Relaxed structures from a DFT study of HfCp2Cl2 adsorbed on α-cristobalite SiO2(101) with 4.9 single silanols per nm²

They can include metastable forms and reference structures, such as a clean host or a free molecule. Learned potentials proposed many of the starting structures, and made any amorphous part.

A slab (C10Cl2H26HfO64Si32), relaxed in r2SCAN+rVV10 with the first 40 atoms held:
135
Lattice="12.8567 0 0 -2.0524 12.6918 0 0 0 29" pbc="T T F"
H 7.08 2.814 5
H 3.353 5.987 5
H -0.375 9.16 5
H 8.755 12.333 5
H 1.73 0.184 5.474
H 10.859 3.357 5.474
H 7.132 6.53 5.474
H 3.405 9.703 5.474
O 5.86 1.102 6.332
O 2.133 4.275 6.332
O 11.262 7.448 6.332
O 7.535 10.621 6.332
Si 6.589 2.542 6.355
Si 2.862 5.715 6.355
Si -0.866 8.888 6.355
Si 8.264 12.061 6.355
Si 2.254 0.294 6.843
O 9.267 0.518 6.773
Si 11.383 3.467 6.843
O 5.539 3.691 6.773
Si 7.656 6.64 6.843
O 1.812 6.864 6.773
Si 3.929 9.813 6.843
O 10.941 10.037 6.773
O 0 2.816 6.898
O 9.129 5.989 6.898
O 5.402 9.162 6.898
O 1.675 12.335 6.898
Si 5.232 0.017 7.345
O 2.383 1.84 7.29
Si 1.505 3.19 7.345
O 11.512 5.013 7.29
Si 10.634 6.363 7.345
O 7.785 8.186 7.29
Si 6.907 9.536 7.345
O 4.058 11.358 7.29
O 7.806 2.577 7.414
O 4.078 5.75 7.414
O 0.351 8.923 7.414
O 9.48 12.096 7.414
Si 9.102 1.718 7.853
O 10.409 2.669 7.865
Si 5.379 4.895 7.851
O 6.681 5.849 7.863
Si 1.647 8.064 7.851
O 2.952 9.016 7.865
Si 10.78 11.239 7.851
O -0.773 12.193 7.865
O 5.241 0.634 8.835
O 1.55 3.819 8.829
O 10.675 7.003 8.822
O 6.948 10.16 8.831
O 1.415 7.495 9.345
O 8.876 1.156 9.351
O 5.198 4.342 9.356
O 10.589 10.678 9.355
O 0.1 2.155 10.241
O 9.261 5.307 10.236
Si 4.613 0.407 10.301
Si 0.897 3.565 10.278
Si 10.02 6.737 10.265
O 5.444 8.546 10.265
Si 6.287 9.927 10.279
O 1.766 11.688 10.332
O 3.607 1.625 10.634
O -0.129 4.768 10.607
O 8.982 7.932 10.59
O 5.306 11.162 10.607
Si 9.402 1.336 10.872
Si 5.692 4.569 10.883
Si 1.935 7.666 10.868
Si 11.079 10.867 10.886
O 10.877 0.701 11.013
O 3.405 7.023 11.015
O 7.159 3.938 11.107
O -0.31 10.237 11.108
O 9.528 2.895 11.28
O 5.806 6.129 11.283
O 2.072 9.226 11.277
O -1.665 12.425 11.309
O 5.803 0.436 11.392
Si 12.401 1.113 11.351
O 2.05 3.577 11.412
Si 8.707 4.284 11.372
O 11.182 6.765 11.389
Si 4.918 7.476 11.367
O 7.446 9.888 11.409
Si 1.235 10.599 11.412
Si 8.786 9.047 11.748
Si 3.405 2.761 11.768
O 4.639 3.801 11.836
Si -0.364 5.888 11.754
O 0.907 6.885 11.846
O 10.03 10.08 11.835
Si 5.062 12.262 11.771
O 8.399 0.547 11.866
O 12.533 1.838 12.802
O 8.886 4.98 12.834
O 5.086 8.073 12.863
O 1.511 11.134 12.924
H 4.975 9.017 13.021
O 3.26 1.961 13.169
H 9.791 5.045 13.168
O -0.709 5.151 13.165
H 8.302 7.44 13.219
O 8.678 8.327 13.199
O 4.804 11.49 13.181
H -0.41 4.238 13.257
H 0.955 11.837 13.291
H 0.187 1.346 13.47
H 3.886 11.503 13.476
H 9.096 11.939 13.532
H 3.216 2.436 14
H 10.616 8.835 14.37
C 8.857 11.932 14.586
H 0.198 9.917 14.698
Cl -0.766 12.683 14.729
H 8.255 9.826 14.918
H 11.303 1.346 15.21
C 11.079 9.1 15.308
C 8.413 10.815 15.319
C 10.986 0.348 15.472
C -0.492 9.658 15.487
Hf 10.661 11.362 16.227
C 10.503 8.925 16.595
C 8.243 11.221 16.669
C 8.536 12.604 16.748
H 9.531 8.502 16.799
C -0.286 9.864 16.867
H 0.578 10.324 17.321
H 7.911 10.596 17.485
H 10.569 0.511 17.644
C -1.435 9.4 17.555
Cl -1.587 12.519 18.233
H 11.268 9.439 18.622

A slab (C10Cl2H26HfO64Si32), relaxed in r2SCAN+rVV10 with the first 40 atoms held:
135
Lattice="12.8567 0 0 -2.0524 12.6918 0 0 0 29" pbc="T T F"
H 7.08 2.814 5
H 3.353 5.987 5
H -0.375 9.16 5
H 8.755 12.333 5
H 1.73 0.184 5.474
H 10.859 3.357 5.474
H 7.132 6.53 5.474
H 3.405 9.703 5.474
O 5.86 1.102 6.332
O 2.133 4.275 6.332
O 11.262 7.448 6.332
O 7.535 10.621 6.332
Si 6.589 2.542 6.355
Si 2.862 5.715 6.355
Si -0.866 8.888 6.355
Si 8.264 12.061 6.355
Si 2.254 0.294 6.843
O 9.267 0.518 6.773
Si 11.383 3.467 6.843
O 5.539 3.691 6.773
Si 7.656 6.64 6.843
O 1.812 6.864 6.773
Si 3.929 9.813 6.843
O 10.941 10.037 6.773
O 0 2.816 6.898
O 9.129 5.989 6.898
O 5.402 9.162 6.898
O 1.675 12.335 6.898
Si 5.232 0.017 7.345
O 2.383 1.84 7.29
Si 1.505 3.19 7.345
O 11.512 5.013 7.29
Si 10.634 6.363 7.345
O 7.785 8.186 7.29
Si 6.907 9.536 7.345
O 4.058 11.358 7.29
O 7.806 2.577 7.414
O 4.078 5.75 7.414
O 0.351 8.923 7.414
O 9.48 12.096 7.414
Si 5.373 4.893 7.85
Si 1.653 8.066 7.849
Si 9.105 1.721 7.856
O 10.409 2.672 7.865
O 6.681 5.841 7.866
O 2.953 9.024 7.862
Si 10.778 11.236 7.853
O -0.775 12.192 7.864
O 5.263 0.651 8.829
O 1.5 3.818 8.832
O 10.673 6.984 8.833
O 6.959 10.176 8.82
O 5.122 4.333 9.343
O 1.48 7.495 9.347
O 10.578 10.652 9.347
O 8.91 1.175 9.368
O 9.214 5.302 10.219
O 5.521 8.461 10.2
Si 6.285 9.888 10.248
O 1.714 11.689 10.214
Si 4.58 0.396 10.264
O 0.078 2.165 10.3
Si 0.86 3.587 10.295
Si 10.013 6.715 10.278
O 3.588 1.611 10.617
O 8.985 7.922 10.604
O 5.239 11.081 10.56
O -0.149 4.792 10.658
Si 9.372 1.349 10.911
Si 5.643 4.504 10.865
Si 1.957 7.72 10.878
Si 11.052 10.849 10.884
O 7.113 3.857 10.989
O 3.429 7.109 11.13
O -0.328 10.242 11.114
O 10.843 0.743 11.151
O 2.082 9.291 11.244
Si 8.627 4.294 11.345
O 5.789 6.059 11.286
O -1.698 12.413 11.261
O 5.739 0.359 11.4
Si 12.395 1.106 11.407
O 9.449 2.898 11.374
O 2.048 3.603 11.391
O 11.149 6.718 11.425
Si 4.981 7.455 11.36
O 7.428 9.916 11.389
Si 1.21 10.644 11.353
Si 8.749 9.044 11.748
Si 5.013 12.186 11.716
O 8.321 0.512 11.829
Si 3.351 2.731 11.767
O 4.632 3.717 11.85
Si -0.34 5.928 11.81
O 0.896 6.969 11.822
O 10.011 10.052 11.833
O 8.727 5.093 12.753
O 5.222 8.191 12.801
O 1.418 11.339 12.817
O 12.561 1.728 12.898
H 6.129 8.143 13.139
O 4.736 11.414 13.13
H 0.601 1.915 13.204
O 3.005 2.013 13.184
O 8.39 8.315 13.159
H 4.964 10.473 13.157
H 2.301 11.242 13.193
H 3.337 1.121 13.327
H 7.285 2.386 13.327
O -0.393 5.313 13.296
H 8.747 7.427 13.287
H 9.086 4.631 13.537
H 11.832 4.629 13.54
H 6.789 12.42 14.227
C 6.925 2.446 14.343
H 11.109 1.076 14.674
H 6.412 0.334 14.794
H 7.088 4.619 14.82
C 6.454 1.362 15.115
C 6.81 3.624 15.13
Cl 10.036 3.769 15.156
C 7.193 12.677 15.193
C 10.447 0.683 15.431
Hf 8.549 2.13 16.216
C 6.095 1.859 16.392
C 6.294 3.263 16.385
C 6.609 12.368 16.454
H 5.691 11.824 16.613
C 10.6 0.83 16.829
H 5.717 1.278 17.22
H 6.13 3.926 17.218
H 11.394 1.363 17.33
C 9.509 0.188 17.46
Cl 8.659 3.054 18.416
H 9.331 0.144 18.522
